According to scalar-relativistic r2SCAN, an isolated neutral Ne–Kr atom pair (putative electronic ground state) has an excitation energy from the lowest to the next electron configuration found at 0.3 Å of 0.65 eV and an excitation energy from the lowest to the next electron configuration found at 0.35 Å of 0.40 eV.
At the RPBE//rev-vdW-DF2 level, the reaction CFO* → CF* + O* on Mo(110) (remark: not checked against measurements) shows a ΔE_rxn (species adsorbed separately) of -1.55 eV.
According to r2SCAN-D4//ωB97X-D3(BJ), the gas-phase dissociative electron attachment e⁻ + Ir(EtCp)(C2H4)2 → Ir(EtCp)(C2H4)⁻ + C2H4 (remark: not checked against measurements) has a 0 K thermochemical threshold energy of 1.29 eV.
At the rev-vdW-DF2 level, Si-terminated TaSi2(10-12) with one Ta atom 0.8 Å below the surface replaced by W (remark: this method missed its lab check on pure metals) shows a W_Ta defect formation energy with chemical potentials from solid W and solid Ta of 0.41 eV and a segregation energy relative to the equivalent site 4.2 Å below the surface (negative if this site is favored) of -0.20 eV.
According to r²SCAN, an O atom (bonded to 2 Ga and 1 Zn; 3.23 Å from the defect) at an O vacancy holding one H (charge +1; as H on metal; the missing O was bonded to 2 Ga and 1 Zn; nearest metals Ga at 1.7 Å, Zn at 1.8 Å, Ga at 3.0 Å, Zn at 3.5 Å and Zn at 3.5 Å) in amorphous Ga-Zn oxide (Ga:Zn = 1:5) (remark: such values missed their lab check; a learned potential made the glass; includes a lasting rearrangement of the glass) has a ¹⁷O quadrupole coupling constant (C_Q) of 6.18 MHz and a ηQ of 0.59.
At the HSE level, hydrogen interstitial defect in amorphous In-Ga-Zn oxide of metal composition In:Ga:Zn = 1:3:6 (site-averaged (13 sites), 2 Zn around each site) (remark: a learned potential made the glass; probably too shallow; leaves out levels buried in the valence band) shows a filled Kohn-Sham level of H relative to the conduction band minimum, charge -1 of -2.17 eV.
According to r2SCAN-D4//ωB97X-D3(BJ), the gas-phase dissociative ionization e⁻ + GeMe(NH2)3 → Ge(NH2)3⁺ + CH3 + 2 e⁻ (remark: not checked against measurements) has a 0 K thermochemical threshold energy of 9.19 eV.
At the RPBE level, Al2O3 (alumina) (No. 167) (corundum-type, [10-11] tensile loading, remaining stresses kept at zero) shows a σ_true (tension, ε = 1%) of 3.41 GPa, a σ_true (tension, ε = 2.5%) of 8.10 GPa, a σ_true (tension, ε = 5%) of 14.7 GPa, a σ_true (tension, ε = 7.5%) of 19.6 GPa, a σ_true (tension, ε = 10%) of 22.8 GPa and a σ_true (tension, ε = 12.5%) of 23.9 GPa.
At the DD-RSH-CAM level, P in an interstitial position (P_i) in cassiterite (tin dioxide) (remark: a lower state may be missing; an unsure finite-size correction; the host's gap may be too wide; this method missed its lab check) shows an E(5+/3+) - E_VBM of 3.38 eV and an E_CBM - E(5+/3+) of 0.76 eV.
According to optB88-vdW//rev-vdW-DF2, decomposition of adsorbed Ti(NH)Cl2 to adsorbed TiCl2 and adsorbed NH on N/Ti-terminated TiN(100) (remark: the same calculation in rev-vdW-DF2 missed its lab check; the barrier may be too low, as DFT didn't follow the whole path) has an Ea from the adsorbed reactant of 2.56 eV.
According to HSE06 on r2SCAN geometries (VASP), As on C's site at the intrinsic stacking fault on (111) in SiC (F-43m) (charge +1) (remark: not checked against measurements; uncertain by about 0.01 eV from the potential step across the fault) has a dopant segregation energy at the site closest to the fault plane, taken from the side of the polar fault with the lower dopant energy, negative values meaning segregation is favored of 0.146 eV and a dopant segregation energy at the most favorable site near the fault, taken from the side of the polar fault with the lower dopant energy, negative values meaning segregation is favored of -0.051 eV.
At the HSE level, P in an interstitial position (P_i) in ferroelectric lithium niobate (remark: this charge state isn't settled) shows a d_min(P–O), q = +5 of 1.54 Å, a d_min(P–O), q = +3 of 1.57 Å, a d_min(P–O), q = +2 of 1.56 Å and a d_min(P–O), q = -2 of 1.77 Å.
According to HSE, Be/Si co-substituted wurtzite GaN with cation-site fractions of 25% Be and 25% Si (fully relaxed, single Ga24Be12Si12N48 SQS) (remark: the same calculation in r2SCAN+rVV10 missed its lab check) has a high-frequency dielectric constant perpendicular to the c axis of 4.72 and an extraordinary component of the high-frequency dielectric tensor, E ∥ c of 4.85.
According to r²SCAN, [001](010) slip in Sn (tin) (No. 141) (remark: not checked against measurements) has an unstable stacking fault energy γ_usf with relaxation only normal to the slip plane of 275 mJ/m², a position of the unstable stacking fault as a fraction of the slip vector (normal relaxation only) of 0.5 and a maximum restoring stress, relaxation along the plane normal only of 2.77 GPa.
At the r²SCAN level, a Ga atom (bonded to 4 O; 3.59 Å from the defect) at an O vacancy holding two H (charge 0; as two H on metals; the missing O was bonded to 2 In, 1 Ga and 1 Zn; nearest metals In at 2.0 Å, Ga at 2.3 Å, In at 2.5 Å, Zn at 2.5 Å and Zn at 3.4 Å) in InGaZnO4 (amorphous, low density, 4.75 g/cm³) (remark: not checked against measurements; a learned potential made the glass; with the core hole its sign may differ) shows an initial-state chemical shift of the Ga 1s binding energy from its mean in the defect-free film of 0.20 eV and an initial-state ΔBE(Ga 1s) vs. the same atom without the defect of 0.18 eV.
At the rev-vdW-DF2 level, gaseous W(acac)(OMe)3O (from the crystal with space group P21/c, 4 formula units per primitive cell) shows a permanent electric dipole moment (μ) of 5.82 D, a lowest normal-mode frequency (harmonic) of 47 cm^-1 and an average W–O bond length of 1.960 Å.